Computed values

v2-sregTM gives a (1 0 0)-oriented MgPd7Sb2As2 surface (space group C2/m) (8.1 Å thick) a work function of 4.51 eV. LDA gives a (1 0 0)-oriented HfNb2N surface (space group P4/nmm) (9.7 Å thick) a work function of 3.84 eV.